DFT results

r2SCAN gives PbBi2Ta2O9 (Cmc21) a G-modulus of 59 GPa and an E-modulus of 142 GPa.
r2SCAN predicts that Tc₃C₂ (#166) has a crystal density of 9.86 g cm⁻³, a formation energy ΔE_cp relative to the most competing phases of 66 meV per atom, an atomisation energy per atom of 6.81 eV atom⁻¹ and a N(E_F) of 0.33 per eV per atom.
r²SCAN+U gives Mg₃NiO₄ (#83) a computed E_g (direct) of 2.57 eV.
r2SCAN predicts that Lu8O11 (Cc) has a net magnetic moment μ of 0.00 μB per atom.
r2SCAN predicts that ScTi₆C₃O₆(0001) (#162) has an E_surf of 1.33 J m-2.
r2SCAN predicts that ScMgGeAs (Cmcm) has a computed VBM–CBM gap of 0.00 eV.
r2SCAN gives LaRh₆GeAs₃ (#187) a mean atomic volume of 15.9 Å³ per atom.
r2SCAN gives Mo₃₆N₁₉ (#8) a crystal density of 9.47 g cm⁻³, a formation energy ΔE_cp relative to the most competing phases of 20 meV per atom, an atomisation energy per atom of 5.70 eV atom⁻¹ and a N(E_F) of 0.42 per eV per atom.
r²SCAN+rVV10 predicts that CsYTe₄(112) (#140) (remark: may be polar) has an E_surf of 0.52 J m-2.
the study of doping limits (r²SCAN, against HSE06's band edges) gives ordered Ge₀.₅Si₀.₅ (#119) a p-type pinning energy relative to the VBM of -1.55 eV and a depth of the n-type pinning level below the bottom of the conduction band of -0.70 eV.
r2SCAN gives Sr2IrBe (R3m) a mean E_vac for a set of vacancies of 1.50 eV.
r2SCAN gives Ti7NbN8 (Fm-3m) a mean atomic volume of 9.7 Å³ per atom.